Computed values

formula; case; method; remark; ¹⁷O quadrupolar coupling constant C_Q [MHz]
amorphous InGaZnO4; "O atom (bonded to 3 Ga; 2.53 Å from the defect) at an O vacancy holding one H (charge +1; as H on metal; the missing O was bonded to 1 In, 1 Ga and 1 Zn; nearest metals Zn at 1.9 Å, Ga at 2.0 Å, In at 2.2 Å, Ga at 2.6 Å and Ga at 2.9 Å)"; HSE06 on r²SCAN geometries; "such values missed their lab check; a learned potential made the glass"; 6.63